DFT results

| Compound | Case | Theory | Remark | Result |
|---|---|---|---|---|
| clean (100) surface of MgO | Zr atom (bonded to 4 N, and to O of the surface) of intact adsorbed Zr(NMe2)4, adsorption density 0.71 nm⁻² | HSE06 ΔSCF on r2SCAN+rVV10 geometries | not checked against measurements; less sure for a transition metal in a compound | core-level Zr 3d5/2 binding-energy shift (relative to Zr bonded to 4 N in gaseous Zr(NMe2)4) -0.13 eV |
| hydroxylated m-ZrO2(-111) slab with 4.5 bridge-bonded OH per nm² of surface | surface Zr atom (bonded to 6 O, and to Cl of the adsorbate; 1.6 Å below the adsorbate-free surface's top heavy atom; one of 2 alike) beside the adsorbed product of the step O-H* + TiCl4 → O-TiCl3* + HCl, adsorption density 0.75 nm⁻² | HSE06 ΔSCF on r2SCAN+rVV10 geometries | its lab check passed, but had no case like this; the product may have lower forms; less sure for a transition metal in a compound | core-level Zr 3d5/2 binding-energy shift (relative to the substrate's own line) 0.06 eV |
| (101) face of alpha-cristobalite SiO2 carrying 4.9 hydroxyls per square nanometre as single silanols | Zr atom (in C6H18N3Zr; bonded to 3 N, and to 2 O of the surface) of the adsorbed product of the step O-Zr(NEtMe)3* + NH3 → O-Zr(NH2)(NEtMe)2* + HNEtMe (earlier: Zr(NEtMe)4 binds at O-H and loses NEtMe as HNEtMe), adsorption density 0.61 nm⁻² | HSE06 ΔSCF on r2SCAN+rVV10 geometries | not checked against measurements; the product may have lower forms; less sure for a transition metal in a compound | core-level Zr 3d5/2 binding-energy shift (relative to Zr bonded to 4 N in gaseous Zr(NEtMe)4) 1.04 eV |
| Si(100)-(2×1), with one F on each dimer atom | Zr atom (bonded to 4 N, and to F of the surface) of intact adsorbed Zr(NMe2)4, coverage 0.85 per nm² | r2SCAN ΔSCF on r2SCAN+rVV10 geometries | not checked against measurements; at best metastable, as a reacted form is lower; less sure for a transition metal in a compound | core-level Zr 3d5/2 binding-energy shift (relative to Zr bonded to 4 N in gaseous Zr(NMe2)4) 1.23 eV; initial-state part of the Zr 3d5/2 shift (relative to Zr bonded to 4 N in gaseous Zr(NMe2)4) 2.24 eV; final-state (screening) part of the Zr 3d5/2 shift (relative to Zr bonded to 4 N in gaseous Zr(NMe2)4) -1.01 eV |
| amorphous InGaZnO4 with 6.9 OH per nm² | Zr atom (in C4H13N2OZr; bonded to O and 2 N, and to 2 O of the surface) of the adsorbed product of the step O-Zr(NMe2)3* + H2O → O-Zr(NMe2)2(OH)* + HNMe2 (earlier: Zr(NMe2)4 binds at O-H and loses NMe2 as HNMe2), coverage 0.86 per nm² | PBEsol ΔSCF on r2SCAN+rVV10 geometries | not checked against measurements; one small patch, and a learned potential made the glass; the surface is metastable, as it has a lower form; the product may have lower forms; less sure for a transition metal in a compound | core-level Zr 3d5/2 binding-energy shift (relative to Zr bonded to 4 N in gaseous Zr(NMe2)4) 0.62 eV |